DFT results

Crystal, Space group, System, Theory, Magnetic moment [μB per atom]
Fe1 Mn1 Ni3 Pd3, P-4m2, +1% uniaxial strain along [110], DFT (PBE), 1.20